Task: estimate the PET-MAD-S 1.6 (machine-learned potential) result for YIn2GaO6 (R3).
Answer: average volume per atom 12.2 Å3/atom

Task: estimate the AM05 result for an isolated sheet of ReVS4 (ε_biax = +2% in plane).
Answer: conduction band minimum below the vacuum level 4.70 eV

Task: estimate the PBE+D3(BJ) result for MoWNb2Se8 (Imm2, No. 44) (+3% biaxial (010) strain at constant perpendicular cell length) (remark: doubtful).
Answer: electronic DOS in a window of about ±0.4 eV centered on the Fermi energy 0.400 states/eV per atom

Q: What does PBE+D3(BJ) give for W3NbS8 (P-6m2, No. 187)?
A: The ρ_calc is 7.059 g/cm3, the average distance from each atom to its closest neighbor is 2.421 Å, the cell length a is 3.188 Å, the unit-cell edge length c is 24.07 Å and the ⟨dNN⟩ (W site, 6-fold coordination) is 2.414 Å.

Task: estimate the PBE result for Sr2HfSnO6 (C2/m).
Answer: effective mass of electrons 0.39 mₑ

Task: estimate the PBE result for RuCoNiSi6 (P3m1) (-2.25% uniaxial strain along [0001]).
Answer: cell length a 3.868 Å, unit-cell edge length c 9.475 Å, ρ_calc 5.237 g/cm3, average distance from each atom to its closest neighbor 2.327 Å, smallest first-neighbour distance of ruthenium 2.395 Å and longest center-to-vertex distance in the Ru coordination polyhedron 2.485 Å

Q: What does AM05 give for Zn2SSe (P3m1, No. 156) (+2% equibiaxial strain in (0001))?
A: The effective mass of electrons is 0.14 mₑ.

Q: What does PBE give for Mg3ZnN (Pm-3m) (remark: without LO-TO splitting)?
A: The top zone-centre optical mode is 484 cm^-1.